optB88-vdW run on tetragonal ZrTaSi (P4/nmm) finished: cell volume per atom = 18.3 Å³/atom
DFT (r2SCAN) run on Ni5AuSn6 (R-3), -1.5% biaxial strain in the (0001) plane finished: cell volume per atom = 17.6 Å³/atom